Calculations on the band of the O-H stretch of hydrogen-bonded OH bonded to Si (one mode per cell) at the reacting site before the step Hf-O-H* + Zr(NMe2)4 → Hf-O-Zr(NMe2)3* + HNMe2 (earlier: HfCl4 binds at O-H and loses Cl as HCl, then H2O replaces the grafted group's Cl with OH, releasing HCl (three times)) on OH-terminated α-cristobalite SiO2(101) with 4.9 single Si-OH groups per nm² (slab model with a cell area of 1.6 nm²) with DFT (PBEsol) (remark: not checked against measurements; rough, from few k-points) yield a sum of the two in-plane components of the infrared intensity per cell of 1700 km/mol.